PBEsol gives Ge4Si3 (Imm2, no. 44) a calculated maximum bandgap in the neighbourhood of the Fermi energy of 0.327 eV and a calculated E_gap (HOMO-LUMO) of 0.327 eV.

PBEsol+D3 gives a neutral O vacancy (site 3 of 3) in BaSrGeO4 (P21/m) (28-atom cell, from the pure elements) (remark: doubtful: it includes the strain energy of another functional's geometry) a defect formation enthalpy ΔHf of 4.08 eV.

HSE06 predicts that Ag4Cu (R-3m, no. 166) has a D(E) averaged from about 0.2 eV below to about 0.2 eV above EF of 0.233 states/eV per atom.

PBEsol predicts that V(N)[0] (site 3 of 4) in B3N2As (P3m1, no. 156) (48-site supercell, all Δμ = 0 relative to the elemental phases) has a defect formation enthalpy ΔHf of 5.97 eV.

BEEF-vdW gives Cl(Se) in a sheet of TaSe2 (on 1 of 24 sublattice sites) a calculated E_gap (HOMO-LUMO) of 0.000 eV.

HSE06 predicts that the (001) surface of BiGaSe3 (P21/m) (20.0 Å film) has a CBM depth below vacuum of 3.71 eV.

LDA gives the (11-20) surface of InAlTe2 (R3m) (10.1 Å film) a CBM depth below vacuum of 4.59 eV.

LDA predicts that Pb6Te3Se2S (Pmm2, no. 25) has an average volume per atom of 29.2 Å^3/atom.